DFT results

[PBEsol on rescaled r2SCAN geometries] ZrN (Fm-3m), free-standing 0.63 nm diameter [100] nanowire, 12 atoms per repeat, as Zr6N6 (remark: this method missed its lab check on elements' work functions): work function Φ = 2.59 eV
[r2SCAN on r2SCAN+rVV10 geometries] amorphous Al2O3 with 7.2 F atoms/nm², intact adsorbed PH3, θ = 0.90 nm⁻² (remark: one small patch, and a learned potential made the glass; the surface is metastable, as it has a lower form): adsorbate-induced vacuum level shift relative to the adsorbate-free surface = -0.94 eV
[B2GP-PLYP-D3(BJ)//ωB97X-D3(BJ)] gas-phase ion-pair formation e⁻ + Te(SiMe3) → Te⁻ + SiMe3⁺ + e⁻ (remark: not checked against measurements): thermochemical threshold E_th(0 K) = 7.24 eV
[LAK ΔSCF on r2SCAN geometries] a-In-Zn-O (cation ratio In:Zn = 1:1), O atom (neighbours Zn at 1.93 Å (which has 4 O), In at 2.19 Å (4 O), In at 2.31 Å (6 O), In at 2.36 Å (7 O); 3.24 Å from the defect) at interstitial H (charge -1; as H on metal; nearest metals In at 1.8 Å, Zn at 2.3 Å, Zn at 2.7 Å, Zn at 2.9 Å and Zn at 3.0 Å) (remark: not checked against measurements; a learned potential made the glass; usually not the lowest form at this charge; includes a lasting rearrangement of the glass; without the cell's charged background, about 0.2 eV higher per unit of positive charge): XPS chemical shift ΔE_b of the O 1s level relative to its mean in the defect-free film = -0.51 eV
[rev-vdW-DF2] reaction Mo(CH2CHCH2)Cp(CO)2* + H* → MoCp(CO)2* + CH3CHCH2* on Mo(110) (remark: this method puts whole depositions too far uphill): reaction energy with each species adsorbed separately = -0.64 eV
[r2SCAN ΔSCF] amorphous InGaZnO4 of low density (4.75 g/cm³), Ga atom (with a share of the trapped electrons; neighbours O at 1.84, 1.93 and 1.95 Å; nearest metal Zn at 2.40 Å; 3.74 Å from the defect) at an O vacancy holding one H (charge -1; as H on metal; the missing O was bonded to 1 Ga and 3 Zn; nearest metals Ga at 1.7 Å, Zn at 1.8 Å, Zn at 2.1 Å, Ga at 3.7 Å and In at 3.7 Å) (remark: not checked against measurements; a learned potential made the glass; it may ionize in a larger cell; metals trap two of the electrons, and in HSE06 such forms are almost never as stable as charge +1; without the cell's charged background, about 0.2 eV higher per unit of positive charge): XPS chemical shift ΔE_b of the Ga 2p level relative to its mean in the defect-free film = -0.94 eV
[r2SCAN] Co-substituted Σ5 (310)[001] STGB (Ni site) of CsCl-type NiAl, solute coverage 1.29 atoms/nm² (remark: not checked against measurements; the solute's site lies off the boundary plane): ΔE_seg, most stable site, referenced to the like site in bulk NiAl (negative for binding) = -0.02 eV
[harmonic transition-state theory on RPBE//rev-vdW-DF2] surface step Ru(CO)5(ads) → Ru(CO)4(ads) + CO(ads) on CsCl-structured RuSi(110) with mixed Ru/Si termination (remark: it probably has a faster way to split; further bonds break past the saddle): lg(k_fwd/s⁻¹) at 200 °C = 9.6, lg(k_fwd/s⁻¹) at 300 °C = 10.1, lg(k_fwd/s⁻¹) at 400 °C = 10.4, log10 of the backward rate constant in site⁻¹ s⁻¹ at 300 °C and unit coverages = -4.7, common logarithm of the reaction probability per molecule striking the surface from the gas at 300 °C = -4.7
[rev-vdW-DF2] clean Cu(111), ordered monolayer of the phosphonic acid C6H2F5O3P (R-PO(OH)2 → RPO3H* + ½ H2, R = pentafluorophenyl) (remark: not checked against measurements; a small difference, which magnifies errors): energy change per molecule added on taking the packing density from 2.60 to 3.04 per nm² (negative if energy is released) = -3.6 eV, energy change per molecule added on taking the packing density from 3.04 to 3.64 per nm² (negative if energy is released) = -2.0 eV
[r2SCAN+rVV10] clean Si(111)-2×2 with adatoms, band of the bend of SiH bonded to four Si (2 modes per cell) at the reacting site after the step BH3(g) → BH2* + H* (at an adatom and the nearest rest atom (bare Si and bare Si)), 1.5 nm² per periodic cell (remark: not checked against measurements; this method's intensities are noisy on Si and Ge, and weak ones by twofold or more; the product may have lower forms): IR intensity per cell from the dynamic dipole normal to the surface = 0.3 km/mol
[rev-vdW-DF2] tellurium ad-atom on a single freestanding sheet of 2H-phase WTe2 (remark: such values missed their lab check): (0/-) level relative to the valence band maximum = 1.52 eV, (0/-) level's depth below the conduction band minimum = -0.42 eV, (0/-1) transition level referenced to vacuum = -3.38 eV
[r2SCAN+rVV10 on r2SCAN geometries] Rh (Fm-3m), cleavage through a sheet of interstitial H in the (111) plane, 1 H per 4 primitive in-plane unit cells (planar density 4.0 × 10¹⁴ cm⁻²), electrically neutral cell, fracture plane between layers initially 2.19 Å apart (remark: not checked against measurements): rigid ΔW_sep per H atom (doped minus pure crystal) = -0.74 eV, peak cohesive stress in unrelaxed cleavage, approximated by the stress at r2SCAN's peak-stress opening = 34.2 GPa, peak traction change Δσ_max/σ_max,0 relative to the pure crystal (estimated at the r²SCAN peak opening) = -7.8 %